Calculated properties

formula  space group  case  theory  remark  result
lithium hexahydridoplatinate(IV)  #225  Ca_Li defect  HSE06 hybrid DFT  -  transition level above valence band (+1/0) 3.86 eV; transition level below conduction band (+1/0) 0.03 eV
magnesium orthogermanate  #62  V_Ge defect  r2SCAN with HSE06 band edges  further charges may be stable  zero phonon line (hole capture at charge -2) 2.85 eV; relaxation energy (hole capture at charge -2) 1.02 eV; emission peak if radiative (hole capture at charge -2) 1.82 eV; emission width at 300 K (hole capture at charge -2) 0.60 eV
InAl3As4  #215  As_In defect  HSE06 hybrid DFT  -  emission width at 300 K (hole capture at charge 0) 0.22 eV
ZnWN2  #194  N_i defect  r2SCAN with HSE06 band edges  further charges may be stable  transition level above valence band (0/-1) 0.01 eV; transition level below conduction band (0/-1) 0.95 eV